Computed values

rev-vdW-DF2 predicts that the band of the Hf-O stretch of O bonded to C and Hf (the lower in wavenumber of 2 such; one mode per cell) at the reacting site after the step O-H* + Hf(OEt)4 → O-Hf(OEt)3* + EtOH on α-cristobalite SiO2(101) with 4.9 single silanols per nm² (1.6 nm² cell) (remark: the product may have lower forms) has a mean length of the bonds involved in the stretch of 1.955 Å.